Compound, Space group, Theory, Lowest zone-centre optic mode frequency (negative when imaginary) [1/cm]
monoclinic W2Mo3Se10, Cm, PET-OMAD-S+D3(BJ) (machine-learned potential), 53.27